DFT results

Q: What does PBEsol on HSE06 geometries give for Pt incorporated on the Si sublattice (PtSi) in 4H-carborundum (4H polytype, charge -2, spin 1, on the hexagonal site of Si, about C3v symmetry, nucleus: C with 4 Si at 1.87 to 1.91 Å, 4.8 Å from the atom with the most spin, mean of 3 alike) (remark: the ground state is unsure; a mean over unlike nuclei or directions)?
A: The ¹³C Fermi contact term a is 2.57 MHz, the ¹³C anisotropic hyperfine parameter b (A∥ = a + 2b) is 0.56 MHz and the N↑ − N↓ in the atom's Voronoi cell is 0.010 electrons.

Task: estimate the LAK on r2SCAN geometries result for an O atom (bonded to 2 In, 1 Ga and 1 Zn; 2.65 Å from the defect) at an O vacancy holding one H (charge -1; as H on metal; the missing O was bonded to 1 Ga and 3 Zn; nearest metals Zn at 1.6 Å, Zn at 1.8 Å, Ga at 1.9 Å, Zn at 2.0 Å and In at 3.4 Å) in amorphous InGaZnO4 (remark: such values missed their lab check; a learned potential made the glass; metals trap two of the electrons, and in HSE06 such forms are almost never as stable as charge +1).
Answer: ¹⁷O quadrupole coupling C_Q (eQV_zz/h) 1.71 MHz

Q: What does HISS give for Ir incorporated on the Zr sublattice (IrZr) in baddeleyite (zirconium(IV) oxide) (total spin moment of 1 μB in the -4 charge state and 0 μB in the -5 charge state) (remark: it has rearranged away from the named sites; one charge is never the lowest (negative U); the host also self-traps holes; such values missed their lab check)?
A: The emission FWHM at 0 K for hole capture in charge state -5 is 0.49 eV.

Task: estimate the RPBE on r2SCAN geometries result for Re diffusion via vacancies in RuTi (#221) (replacing ruthenium, with a ruthenium-site vacancy as its partner) (remark: not checked against measurements).
Answer: vacancy–solute binding energy, positive for attraction -0.02 eV